First-principles data

crystal & symmetry & case & theory & result \\
\hline
LaScO$_{3}$ & #156 & - & TPSS & m$_{h}$* (harmonic average over directions) 1.910 m_0 \\
GeSi$_{2}$N$_{4}$ & #6 & pressure: 6 GPa & DFT-PBEsol & longest Si bond length in the first coordination shell 1.758 Å; volume change -2.530 % \\
wurtzite SiGe & P63mc & - & DFT-PBEsol & calculated direct band gap 0.385 eV \\
SrY$_{2}$Si$_{2}$ & #99 & +1% uniaxial deformation along [001] & DFT-r2SCAN & calculated direct band gap 0.723 eV \\